Compound; System; Method; Remark; Result
gas-phase abstraction reaction of RhCl₃ with CH₃ to give RhCl₂ and CH₃Cl; -; ωB97M-V//ωB97X-D3(BJ); "this method missed its lab check on activation energies; a ground state's spin is unsure"; transition-state enthalpy at 298 K (relative to the separated reactants, doublet path, step 1 of 2) -83.4 kJ/mol
the gas-phase ligand exchange RuCl4 + BH3 → RuHCl3 + BH2Cl; -; CCSD(T)//ωB97X-D3(BJ); "not checked against measurements; a ground state's spin is unsure; its basis overbinds saddles with such heavy atoms, so the barrier is probably too low"; ΔHTS (298 K, singlet, step 2 of 2, vs. separated reactants) -104.8 kJ mol⁻¹
the gas-phase oxidative addition Ni(CO)3 + H2 → NiH2(CO)3; -; ωB97M-V//ωB97X-D3(BJ); this method missed its lab check on activation energies; ΔHTS (298 K, singlet, step 2 of 2, vs. separated reactants) 153.5 kJ mol⁻¹
gas-phase ligand exchange Rh(acac)(cod) + Zn(C2H5)2 → Rh(C2H5)(cod) + Zn(C2H5)(acac); acac: acetylacetonate, cod: 1,5-cyclooctadiene; ωB97M-V//ωB97X-D3(BJ); "not checked against measurements; the saddle lies below the separated products; part of the path wasn't followed, so the barrier may be higher"; enthalpy of activation at 298 K measured from the separated reactants along the singlet path 11.7 kJ mol⁻¹
the gas-phase protolysis Ru(dmpd)2 + HCl → Ru(dmpd)Cl + Hdmpd; Hdmpd: 2,4-dimethyl-1,3-pentadiene, dmpd: 2,4-dimethylpentadienyl; r²SCAN-D4//ωB97X-D3(BJ); the same calculation in ωB97M-V missed its lab check on activation energies; ΔHTS (298 K, singlet, step 2 of 2, vs. separated reactants) 32.8 kJ mol⁻¹
gas-phase ligand exchange Mo(CH2CHCH2)Cp(CO)2 + BH3 → MoHCp(CO)2 + BH2CH2CHCH2; -; ωB97M-V//ωB97X-D3(BJ); not checked against measurements; ΔHTS (298 K, singlet, step 1 of 2, vs. separated reactants) 40.5 kJ mol⁻¹
gas-phase oxidative addition of SiH₄ to MoCl₄ to form MoH(SiH₃)Cl₄; -; r²SCAN-D4//ωB97X-D3(BJ); "the same calculation in ωB97M-V missed its lab check on activation energies; part of the path wasn't followed, so the barrier may be higher"; enthalpy of activation at 298 K measured from the separated reactants along the singlet path 117.5 kJ mol⁻¹
formation of Mo(HCOO)(OH)F₂ from MoO₂F₂ and HCHO via gas-phase addition; -; r²SCAN-D4//ωB97X-D3(BJ); not checked against measurements; enthalpy of the transition state at 298 K relative to the separated reactants for step 2 of 2 on the triplet pathway 232.9 kJ mol⁻¹
gas-phase ligand exchange Mo(CH2CHCH2)Cp(CO)2 + AlCl3 → MoCpCl(CO)2 + Al(CH2CHCH2)Cl2; -; PBE0-D3(BJ)//ωB97X-D3(BJ); not checked against measurements; ΔHTS (298 K, singlet, step 1 of 2, vs. separated reactants) 26.0 kJ mol⁻¹
gas-phase ligand exchange Pt(MeCp)(CH3)3 + Al(CH3)2Cl → Pt(MeCp)(CH3)2Cl + Al(CH3)3; -; PBE0-D3(BJ)//ωB97X-D3(BJ); not checked against measurements; ΔHTS (298 K, singlet, step 1 of 2, vs. separated reactants) 47.0 kJ mol⁻¹
gas-phase reaction Si(OCH3)3(CH2CH2CH3) + cyclo[OSiH2OSiH2OSiH2] → Si(OCH3)2(CH2CH2CH3)(OSiH2OSiH2OSiH2OCH3); "second reactant: a molecular model of a siloxane ring of three Si; surface modeled: silica"; ωB97M-V//ωB97X-D3(BJ); "not checked against measurements; a lower saddle may exist"; ΔHTS (298 K, singlet, step 1 of 2, vs. separated reactants) 34.9 kJ mol⁻¹
the gas-phase ligand exchange BBr3 + AlCl3 → BBr2Cl + AlBrCl2; -; PW6B95-D3(BJ)//ωB97X-D3(BJ); not checked against measurements; ΔHTS (298 K, singlet, step 2 of 2, vs. separated reactants) -33.2 kJ mol⁻¹
gas-phase ligand exchange MoH2Cp2 + AlH3 → MoH3Cp + AlH2Cp; -; PW6B95-D3(BJ)//ωB97X-D3(BJ); not checked against measurements; ΔHTS (298 K, singlet, step 1 of 2, vs. separated reactants) 73.7 kJ mol⁻¹
gas-phase ligand-exchange reaction RhF₆ + AlCl₃ → RhClF₅ + AlCl₂F; -; PW6B95-D3(BJ)//ωB97X-D3(BJ); "not checked against measurements; a lower saddle may exist"; transition-state enthalpy at 298 K (relative to the separated reactants, quartet path, step 1 of 2) -229.4 kJ/mol
gas-phase ligand exchange Ru(C2H5)Cp(CO)2 + AlH3 → RuH(C2H5)(CO)2 + AlH2Cp; -; PBE0-D3(BJ)//ωB97X-D3(BJ); not checked against measurements; ΔHTS (298 K, singlet, step 1 of 2, vs. separated reactants) 38.5 kJ mol⁻¹
protolytic ligand substitution of PtCl₂(CO)₂(g) with CH₃CH(CH₃)OH(g) that produces Pt(CH₃CH(CH₃)O)Cl(CO)₂(g) and releases HCl(g); -; PBE0-D3(BJ)//ωB97X-D3(BJ); the same calculation in ωB97M-V missed its lab check on activation energies; ΔHTS (298 K, singlet, step 1 of 2, vs. separated reactants) 90.3 kJ mol⁻¹
gas-phase protolysis Ru(C2H5)Cp(CO)2 + HCl → RuCpCl(CO)2 + C2H6; -; PBE0-D3(BJ)//ωB97X-D3(BJ); "the same calculation in ωB97M-V missed its lab check on activation energies; one step's saddle wasn't found in DFT"; ΔHTS (298 K, singlet, step 1 of 2, vs. separated reactants) 73.0 kJ mol⁻¹
the gas-phase oxidative addition Co(CH2CHCH2)(CO)2 + H2 → CoH2(CH2CHCH2)(CO)2; -; ωB97M-V//ωB97X-D3(BJ); this method missed its lab check on activation energies; ΔHTS (298 K, singlet, step 1 of 2, vs. separated reactants) 2.2 kJ mol⁻¹
the gas-phase protolysis IrF6 + HI → IrF5I + HF; -; PBE0-D3(BJ)//ωB97X-D3(BJ); "the same calculation in ωB97M-V missed its lab check on activation energies; strong spin-orbit coupling is left out"; transition-state enthalpy at 298 K (relative to the separated reactants, quartet path, step 1 of 2) 18.4 kJ/mol
ligand-exchange reaction Ir(acac)(CO)₂ + SiH₂Cl₂ → IrCl(CO)₂ + SiH₂ClOC(CH₃)(CHC(CH₃)(O)) in the gas phase; acac: acetylacetonate; r²SCAN-D4//ωB97X-D3(BJ); not checked against measurements; ΔHTS (298 K, singlet, step 2 of 2, vs. separated reactants) 88.1 kJ mol⁻¹
gas-phase ligand exchange Rh(C2H4)2(acac) + Al(CH3)3 → Rh(C2H4)2(CH3) + Al(acac)(CH3)2; acac: acetylacetonate; r²SCAN-D4//ωB97X-D3(BJ); "not checked against measurements; one step's saddle wasn't found in DFT; a far lower saddle may exist"; ΔHTS (298 K, singlet, step 2 of 2, vs. separated reactants) -73.4 kJ mol⁻¹
gas-phase reaction Hf(CH3O)3Cp + HOSiH2OSiH2OH → Hf(OSiH2OSiH2OH)(CH3O)3 + CpH; "path: direct proton transfer from the second OH; second reactant: a molecular model of a pair of neighbouring silanols; surface modeled: silica"; r²SCAN-D4//ωB97X-D3(BJ); not checked against measurements; ΔHTS (298 K, singlet, step 2 of 2, vs. separated reactants) -21.3 kJ mol⁻¹
gas-phase ligand exchange Ir(acac)(CO)2 + SiH3N(CH3)2 → Ir(N(CH3)2)(CO)2 + SiH3OC(CH3)(CHC(CH3)(O)); acac: acetylacetonate; PW6B95-D3(BJ)//ωB97X-D3(BJ); "not checked against measurements; a far lower saddle may exist"; ΔHTS (298 K, singlet, step 1 of 2, vs. separated reactants) 35.5 kJ mol⁻¹
gas-phase oxidative addition of H₂ to RhCl₃ to form RhH₂Cl₃; -; PBE0-D3(BJ)//ωB97X-D3(BJ); "the same calculation in ωB97M-V missed its lab check on activation energies; a ground state's spin is unsure; one step's saddle wasn't found in DFT; a far lower saddle may exist"; ΔHTS (298 K, singlet, step 2 of 2, vs. separated reactants) -0.4 kJ mol⁻¹
gas-phase protolysis Mo(CH2CHCH2)Cp(CO)2 + HCl → MoCpCl(CO)2 + CH3CHCH2; -; ωB97M-V//ωB97X-D3(BJ); this method missed its lab check on activation energies; ΔHTS (298 K, singlet, step 1 of 2, vs. separated reactants) 75.0 kJ mol⁻¹
reaction of MoO₂I₂ with N₂H₄ to form MoO₂(NH₂NH)I and HI in the gas phase; -; PW6B95-D3(BJ)//ωB97X-D3(BJ); the same calculation in ωB97M-V missed its lab check on activation energies; ΔHTS (298 K, singlet, step 1 of 2, vs. separated reactants) 2.3 kJ mol⁻¹
gas-phase silylation Ir(Me-amd)(CO)2 + SiH4 → Ir(SiH3)(CO)2 + HMe-amd; HMe-amd: N,N'-dimethylacetamidine, Me-amd: N,N'-dimethylacetamidinate; PW6B95-D3(BJ)//ωB97X-D3(BJ); not checked against measurements; ΔHTS (298 K, singlet, step 1 of 2, vs. separated reactants) 41.3 kJ mol⁻¹
gas-phase ligand-exchange reaction TiBr₄ + Zn(C₂H₅)₂ → Ti(C₂H₅)Br₃ + Zn(C₂H₅)Br; -; ωB97M-V//ωB97X-D3(BJ); "not checked against measurements; part of the path wasn't followed, so the barrier may be higher"; enthalpy of activation at 298 K measured from the separated reactants along the singlet path -1.2 kJ mol⁻¹
gas-phase ligand-exchange reaction B(CH₃)₃ + Zn(C₂H₅)₂ → B(CH₂CH₃)(CH₃)₂ + Zn(C₂H₅)(CH₃); -; r²SCAN-D4//ωB97X-D3(BJ); not checked against measurements; ΔHTS (298 K, singlet, step 2 of 2, vs. separated reactants) 1.7 kJ mol⁻¹
gas-phase ligand exchange SiH2Cl2 + Al(N(CH3)2)3 → SiHCl2N(CH3)2 + AlH(N(CH3)2)2; -; ωB97M-V//ωB97X-D3(BJ); "not checked against measurements; a lower saddle may exist"; ΔHTS (298 K, singlet, step 2 of 2, vs. separated reactants) -14.0 kJ mol⁻¹
gas-phase silylation Ir(C2H4)2Cp + SiH4 → Ir(C2H4)2(SiH3) + CpH; -; r²SCAN-D4//ωB97X-D3(BJ); not checked against measurements; ΔHTS (298 K, singlet, step 2 of 2, vs. separated reactants) 86.1 kJ mol⁻¹
gas-phase formation of Pt(CH₂CHCH₂)(SiH₃) and SiH₃CH₂CHCH₂ from Pt(CH₂CHCH₂)₂ and Si₂H₆ by silylation; -; PBE0-D3(BJ)//ωB97X-D3(BJ); not checked against measurements; ΔHTS (298 K, singlet, step 2 of 2, vs. separated reactants) 5.4 kJ mol⁻¹